Calculated properties

Within a mean-field microkinetic model on RPBE//rev-vdW-DF2 (worse than guessing on published processes), thermal ALD of TiSi2 on Si/Ti-terminated C54-TiSi2(131) (axes a < b < c) from Ti(CH3)Cl3, then SiHCl3, then H2 (doses: 10 Pa for 2 s then 100 Pa for 10 s then 100 Pa for 10 s, with 5 s purges) (remark: this model missed its lab check; growth from the precursor alone may be false; the model has no sink for the precursor's carbon, so any that stays limits growth; some by-products' volatility is assumed; saturation is unsure, as dense layers rebuild the surface; no growth of TiSi2, with solid C favoured; that may be false, as this functional puts deposition too far uphill) is found to have a net Si growth per cycle (100 °C) of 0.00 atoms/nm² and a net Ti growth per cycle (100 °C) of 0.00 atoms/nm².